DFT results

According to PBEsol, Cu2ZnGeTe3Se (Cm) has an enthalpy of mixing ΔH$_{mix}$ from the I$\bar{4}$2m end members Cu$_2$ZnGeTe$_4$ and Cu$_2$ZnGeSe$_4$ of 8.707 meV per atom.

According to HSE06, Cu$_2$ZnGeTe$_2$Se$_2$ (Fmm2) (remark: doubtful: it includes the strain energy of another functional's geometry) has an enthalpy of mixing ΔH$_{mix}$ from the I$\bar{4}$2m end members Cu$_2$ZnGeTe$_4$ and Cu$_2$ZnGeSe$_4$ of 22.20 meV per atom.